{"formula": "baddeleyite-type HfO2", "case": "point defect F_O, O site type: 3 × Hf at mean 2.08 Å, spin polarization 1 μB at q = 0 and 0 μB at q = -1", "xc": "DFT-HSE06", "remark": "such barriers missed their lab check, and real ones can be far lower", "classical electron capture barrier at charge 0 from the configuration coordinate diagram [eV]": 0.14}
{"formula": "β-Si3N4", "case": "point defect Y_Si, N↑ − N↓ equivalent to 1 μB at q = -2 and 0 μB at q = -3, higher-lying local minimum at q = -2", "xc": "HISS", "remark": "one charge is never the lowest (negative U); such barriers missed their lab check, and real ones can be far lower", "classical electron capture barrier at charge -2 from the configuration coordinate diagram [eV]": 0.17, "nonradiative electron capture barrier in the Marcus approximation, charge state -2 before capture [eV]": 0.11, "Eb (Marcus), hole capture, q = -3 [eV]": 1.66}
{"formula": "4H-SiC", "sg": "P63mc", "case": "interstitial Si, net spin 0 μB at charge +4 and 1 μB at charge +3, in a metastable form at charge +3", "xc": "DFT-HSE06", "remark": "one charge is never the lowest (negative U); an unsure charge correction; from an extrapolated curve; such barriers missed their lab check, and real ones can be far lower", "classical electron capture barrier at charge +4 from the configuration coordinate diagram [eV]": 1.44, "nonradiative electron capture barrier in the Marcus approximation, charge state +4 before capture [eV]": 1.13, "Eb (Marcus), hole capture, q = +3 [eV]": 2.29}
{"formula": "quartz (SiO2)", "sg": "P3221, trigonal", "case": "nearest-neighbor P_Si–V_O pair, N↑ − N↓ equivalent to 1 μB at q = 0 and 0 μB at q = -1, higher-lying local minimum at q = -1", "xc": "DFT-HSE06", "remark": "such barriers missed their lab check, and real ones can be far lower", "classical electron capture barrier at charge 0 from the configuration coordinate diagram [eV]": 0.01, "nonradiative electron capture barrier in the Marcus approximation, charge state 0 before capture [eV]": 0.01}
{"formula": "alpha-Al2O3", "case": "point defect Ru_Al, N↑ − N↓ equivalent to 2 μB at q = -3 and 1 μB at q = -4, higher-lying local minimum at q = -3", "xc": "DFT-HSE06", "remark": "one charge is never the lowest (negative U); an unsure charge correction; one vibration describes it poorly; such barriers missed their lab check, and real ones can be far lower", "classical electron capture barrier at charge -3 from the configuration coordinate diagram [eV]": 1.64}
{"formula": "wurtzite GaN", "sg": "P63mc", "case": "Na on Ga's site, net spin 1 μB at charge -1 and 0 μB at charge -2", "xc": "DFT-HSE06", "remark": "such barriers missed their lab check, and real ones can be far lower", "classical electron capture barrier at charge -1 from the configuration coordinate diagram [eV]": 0.63, "nonradiative electron capture barrier in the Marcus approximation, charge state -1 before capture [eV]": 0.88, "Eb (Marcus), hole capture, q = -2 [eV]": 0.21}
{"formula": "β-Ga2O3", "case": "point defect N_O, O site type: 3 × Ga at mean 1.87 Å, spin polarization 0 μB at q = +1 and 1 μB at q = 0", "xc": "HISS", "remark": "a lower electronic state was found; one vibration describes it poorly; from an extrapolated curve; such barriers missed their lab check, and real ones can be far lower", "classical electron capture barrier at charge +1 from the configuration coordinate diagram [eV]": 0.17, "nonradiative electron capture barrier in the Marcus approximation, charge state +1 before capture [eV]": 0.01}